Calculated properties

At the HSE06 (on a learned potential's structures, which DFT didn't relax again where its forces were small, with any size correction from that potential's own relaxations, and in HSE06's lattice) level, monoclinic zinc tungstate (remark: here with no correction for the supercell's size) shows a migration barrier for O by vacancies along the easiest path, by HSE06 of 1.06 eV. According to a search for hops corrected in HSE06 (with a learned potential, which alone relaxed some or all structures), rhombohedral Mg₂MnWO₆ [R3, no. 146] has a migration barrier for O by vacancies along the easiest path, by HSE06 of 1.88 eV. At the a search for hops corrected in HSE06 (with a learned potential, which alone relaxed some or all structures) level, monoclinic tin niobate [C2/c, no. 15] shows a migration barrier for O by vacancies along the easiest path, by HSE06 of 0.80 eV. According to a search for hops corrected in HSE06 (with a learned potential, which alone relaxed some or all structures), tetragonal SrCu₂O₂ [I4₁/amd, no. 141] (remark: here with no correction for the supercell's size) has a migration barrier for O by vacancies along the easiest path, by HSE06 of 0.51 eV.